Calculated properties

We ran a mean-field microkinetic model on optB88-vdW//rev-vdW-DF2 (worse than guessing on published processes) on thermal ALD of MoSi2 on Mo/Si-terminated tetragonal MoSi2(110) from MoCl5, then SiCl4, then H2 (doses: 10 Pa for 2 s then 100 Pa for 10 s then 100 Pa for 10 s, with 5 s purges) (remark: this model missed its lab check; no growth of MoSi2, with solid MoCl2 favoured; that may be false, as this functional puts deposition too far uphill) and found that its net Mo atom uptake per ALD cycle at 100 °C is 0.00 atoms/nm² and its net Si atom uptake per ALD cycle at 100 °C is 0.00 atoms/nm².